{"formula": "hexagonal Br2HSc", "sg": "P6_3/mmc", "xc": "rev-vdW-DF2", "E_form [eV/atom]": -1.40}
{"formula": "orthorhombic BaPd5Si2", "sg": "Immm", "xc": "DFT-r2SCAN", "E_form [eV/atom]": -0.70}